DFT results

compound  system  theory  remark  average Sr polar off-centering along a [angstrom]  average polar shift of Sr in the b direction [angstrom]  c component of the average Sr polar displacement [angstrom]
(001)-oriented rock-salt SrO/BaO superlattice  1/1 cation monolayers per period, no external stress, P4mm phase, a ≤ b in pseudocubic notation  LDA  not checked against measurements; functionals disagree on whether it's polar  0.000  0.000  0.158